Simulation summary

compound & space group & system & theory & remark & result \\
\hline
Ag2CdPbSe2Te2 & Fmm2 & - & PBEsol & - & electronic density of states near the Fermi level (within about 0.2 eV) 0.341 states/eV per atom \\
AlGaNbTi & Pmmm & under biaxial strain of +1% in the (100) plane & PBEsol & - & electronic density of states near the Fermi level (within about 0.2 eV) 0.535 states/eV per atom; average v$_F$ 4.991 10⁵ m/s; strain energy E$_s$ 0.905 meV atom⁻¹; ⟨σ$_∥$⟩ (tension positive) 1.083 GPa \\
GaCuNi$_2$ & P4/mmm & shear strain of +6.75% between the [110] and [001] directions & OFR2 & - & electronic density of states near the Fermi level (within about 0.2 eV) 0.339 states/eV per atom; strain energy E$_s$ 20.16 meV atom⁻¹; τ 8.418 GPa \\
AlSrSi$_2$ & P-3m1 & constrained to the LaAlSi$_2$ lattice & HSE06 & doubtful & electronic density of states near the Fermi level (within about 0.2 eV) 0.187 states/eV per atom \\
AgCoTe$_4$ & P2/m & P = 0.5 GPa & r2SCAN & - & electronic density of states near the Fermi level (within about 0.2 eV) 0.404 states/eV per atom \\
Ba2Pd3Ga & Pmm2 & on the lattice of Ba2Au3Ga & HSE06 & - & electronic density of states near the Fermi level (within about 0.2 eV) 0.365 states/eV per atom \\
iridium monoboride & I4$_1$md & - & BEEF-vdW & - & electronic density of states near the Fermi level (within about 0.2 eV) 0.399 states/eV per atom; average v$_F$ 3.176 10⁵ m/s; direction-averaged Drude plasma frequency 3.526 eV; Drude ħω_p (c-axis component) 4.399 eV; mean ρ$_0$ × λ over crystal directions 17.39 10⁻¹⁶ Ω m²; in-plane ρ$_0$ × λ (⊥ c) 20.51 10⁻¹⁶ Ω m² \\
Ca2PdZnP2 & P-6m2 & - & vdW-DF-cx & - & electronic density of states near the Fermi level (within about 0.2 eV) 0.419 states/eV per atom \\
Hf2InC & R3m & - & r2SCAN+SOC & - & electronic density of states near the Fermi level (within about 0.2 eV) 0.230 states/eV per atom; average v$_F$ 6.581 10⁵ m/s; relative total energy (P63/mmc phase taken as zero) 28.84 meV atom⁻¹ \\
Sc$_3$N$_2$ & P-3m1 & (0001) plane strained biaxially by +1.5%, remaining dimensions unchanged & r2SCAN & - & electronic density of states near the Fermi level (within about 0.2 eV) 0.328 states/eV per atom; strain energy E$_s$ 7.412 meV atom⁻¹; ⟨σ$_∥$⟩ (tension positive) 5.413 GPa \\
Ga$_2$Ru$_2$YC & P4/mmm & - & optB88-vdW+SOC & - & electronic density of states near the Fermi level (within about 0.2 eV) 0.522 states/eV per atom \\
SnPdTe & F-43m & - & HISS+SOC & - & electronic density of states near the Fermi level (within about 0.2 eV) 0.101 states/eV per atom \\
Zn$_2$SrBa$_2$ & P-3m1 & - & PBEsol & - & electronic density of states near the Fermi level (within about 0.2 eV) 1.166 states/eV per atom; shear modulus (VRH average) 9.55 GPa; Young's modulus (Voigt–Reuss–Hill average) 24.24 GPa; elastic constant C$_{11}$ 30.51 GPa; elastic constant C$_{12}$ 12.29 GPa; elastic constant C$_{13}$ 11.80 GPa \\
TiMo2 & P4/nmm & - & HSE06 & - & electronic density of states near the Fermi level (within about 0.2 eV) 0.742 states/eV per atom \\
FeRh2In & P4/mmm & at 9 GPa & SCAN & - & electronic density of states near the Fermi level (within about 0.2 eV) 0.570 states/eV per atom; average v$_F$ 3.361 10⁵ m/s; spin polarization around the Fermi energy -44.46 %; maximum site-projected spin moment 3.359 μB \\
In$_2$Sb & C2/m & - & r2SCAN & - & electronic density of states near the Fermi level (within about 0.2 eV) 0.482 states/eV per atom \\